Simulation summary

When La on W's site at the coherent twin boundary on (112) in cubic W (No. 229) is calculated with r2SCAN meta-GGA, the Bader charge on La at the site closest to the fault plane is 0.58 e, the nearest-neighbour distance of La at the site closest to the fault plane is 2.828 Å, the Bader charge of La far from the fault is 0.44 e, the La nearest-neighbour distance far from the fault plane is 2.787 Å and the ΔV_rel at a site remote from the fault plane is 8.0 Å^3.

When La on Pt's site at the coherent twin boundary on (111) in cubic Pt (No. 225) is calculated with r2SCAN meta-GGA, the Bader charge on La at the site closest to the fault plane is 1.49 e, the nearest-neighbour distance of La at the site closest to the fault plane is 2.867 Å, the Bader charge of La far from the fault is 1.48 e, the La nearest-neighbour distance far from the fault plane is 2.847 Å and the ΔV_rel at a site remote from the fault plane is 13.2 Å^3.

We ran r2SCAN meta-GGA on amorphous Al2SiO5 with one added La atom (defect charge +3, energetically preferred site of each cell, arithmetic mean over cells) (remark: a learned potential made the glass) and found that its La Bader charge is 2.25 e and its M_tot is 0 μ_B.

We ran r2SCAN meta-GGA on an extra La atom in organosilicate glass (SiCOH) with two methyl groups to three Si (charge +2, mean over cells' lowest sites) (remark: the glass is a bond-switching model) and found that its La Bader charge is 1.76 e and its M_tot is 1 μ_B.